Task: estimate the PBEsol result for CdGePAs (space group Pc).
Answer: calculated bandgap 0.26 eV

Task: estimate the HSE06 result for Sn2Pb3Si3 (space group Amm2).
Answer: calculated bandgap 0.00 eV